| crystal | space group | case | theory | remark | result | observed |
|---|---|---|---|---|---|---|
| PbMgSe<sub>2</sub> | C2/m, #12 | (100) slab, 10.1 Å thin film | HSE12 | - | electron affinity χ 3.54 eV | - |
| FeBi2F8 | C2/m | (010) surface, 3.7 Å film | HSE06 hybrid DFT | - | electron affinity χ 2.95 eV | - |
| Ta<sub>2</sub>SnPtSe<sub>8</sub> | P3m1, #156 | neutral Ta monovacancy (site 1 of 2), cell size N<sub>atoms</sub> = 36 | r2SCAN meta-GGA | - | electronic density of states near the Fermi level (within about 0.4 eV) 0.336 states/eV per atom | - |
| SnHgCuAgS<sub>4</sub> | I-4, #82 | Bi replacing Sn, site fraction 1/4 | MS-B86bl | doubtful: it includes the strain energy of another functional's geometry | substitution energy E<sub>sub</sub> 1.18 eV | - |
| In<sub>3</sub>Se<sub>2</sub>S<sub>2</sub> | R3m, #160 | N replacing S (site 1 of 2), site fraction 1/8 | SG4 | - | electronic density of states near the Fermi level (within about 0.4 eV) 0.237 states/eV per atom | - |
| In<sub>4</sub>ScYN<sub>6</sub> | C2/m, #12 | - | PET-MAD-S 1.6 (machine-learned potential) | - | isotropic aggregate V<sub>S</sub> 3.700 km s⁻¹; Debye temperature derived from elastic moduli 524.6 K | - |
| VNbTi | P4/nmm, #129 | (110) slab, 6.7 Å thin film | DFT (PBEsol) | - | vacuum work function 4.67 eV | - |
| MoTiSiC<sub>3</sub> | P3m1, #156 | neutral C antisite on the Mo site (site 1 of 2), cell size N<sub>atoms</sub> = 48 | r2SCAN-L | - | electronic density of states near the Fermi level (within about 0.4 eV) 0.226 states/eV per atom | - |
| InRh<sub>2</sub>Zr<sub>2</sub> | P4/mbm, #127 | (100) slab, 7.5 Å thin film | DFT (PBEsol) | - | vacuum work function 3.65 eV | - |
| L21 AlCo<sub>2</sub>Nb | - | neutral Nb monovacancy, cell size N<sub>atoms</sub> = 32 | PBEsol+DMFT | - | maximum long-time d-shell magnetic moment in the paramagnetic phase 0.547 μ_B; maximum equal-time d-shell moment 1.705 μ_B | - |
| Bi<sub>3</sub>In<sub>4</sub> | R-3, #148 | neutral In monovacancy (site 2 of 3), cell size N<sub>atoms</sub> = 28 | r2SCAN meta-GGA | - | average outward movement of the atoms coordinating the defect site 0.011 Å; maximum host-atom displacement Δr<sub>max</sub> 0.729 Å | - |
| PtRh<sub>2</sub> | P-3m1, #164 | neutral Pt monovacancy, cell size N<sub>atoms</sub> = 27 | TM | - | electronic density of states near the Fermi level (within about 0.4 eV) 1.467 states/eV per atom | - |
| zinc-blende beryllium polonide | - | - | LAK | doubtful: it includes the strain energy of another functional's geometry | ΔH<sub>f</sub> -0.01 eV per atom | - |
| Al<sub>4</sub>La<sub>3</sub>Ge<sub>2</sub> | C2/m, #12 | Sn replacing Ge, site fraction 1/6 | r2SCAN meta-GGA | - | substitution energy E<sub>sub</sub> 0.34 eV | - |
| Ta2TiO6 | P42/mnm | (001) surface, 17.8 Å film | r2SCAN meta-GGA | - | surface energy γ 1.57 J m-2 | - |
| TaTiC<sub>2</sub> | P4mm, #99 | W replacing Ta (site 1 of 3), site fraction 1/12 | HSE06 hybrid DFT | - | substitution energy E<sub>sub</sub> 1.79 eV | - |
| Hf3Ti3Ge2Si | P-62m | (10-10) surface, 12.1 Å film | r2SCAN meta-GGA | - | average nearest-neighbor distance ⟨d<sub>NN</sub>⟩ 2.636 Å; z<sub>max</sub> − z<sub>min</sub> of the slab's atomic positions 10.51 Å; shortest interatomic distance 2.514 Å | - |
| rock-salt cobaltous oxide | - | - | PET-OMat-S (machine-learned potential) | - | G<sub>VRH</sub> 68.90 GPa; VRH Young's modulus 181.1 GPa; C<sub>11</sub> 257.7 GPa; C<sub>12</sub> 114.5 GPa; C<sub>44</sub> 67.15 GPa; VRH Poisson's ratio 0.314 | shear modulus 72.18 GPa (rock salt, single crystal, 303 K, Hill average from single-crystal constants, ultrasonic pulse), Young's modulus 186 GPa (cubic, 293 K, polycrystal average from single-crystal data), C11 260 GPa (298 K), C12 144 GPa, C44 83 GPa (single crystal, 298 K), Poisson's ratio 0.328 (rock salt, single crystal, 300 K, Hill average from single-crystal constants, resonance) |
| uranium(IV) oxysulfide | P4/nmm, #129 | - | r2SCAN+SOC | doubtful | electronic density of states near the Fermi level (within about 0.2 eV) 0.266 states/eV per atom | - |
| InAl<sub>3</sub>Rh<sub>2</sub>Ir<sub>2</sub>Fe<sub>4</sub>Hf<sub>4</sub> | Fmm2, #42 | - | N12 | - | ΔH<sub>f</sub> -0.72 eV per atom | - |
| HfZrNb2Sn2 | I4mm | (100) surface, 6.0 Å film | BLYP | - | vacuum work function 3.43 eV | - |
| Rh<sub>2</sub>UGe<sub>2</sub> | P4/nmm, #129 | (100) slab, 6.2 Å thin film | DFT (PBEsol) | not the ground state | vacuum work function 4.15 eV | - |
| RbGeBr<sub>2</sub>I | P2<sub>1</sub>/m, #11 | neutral I monovacancy, cell size N<sub>atoms</sub> = 30 | DD-r2SCANH | doubtful | calculated widest DOS gap near the Fermi level E<sub>F</sub> 2.664 eV | - |
| Ni<sub>2</sub>PtFe<sub>3</sub> | Pmma, #51 | - | MACE-MPA-0 (machine-learned potential) | - | ΔH<sub>f</sub> -0.11 eV per atom | - |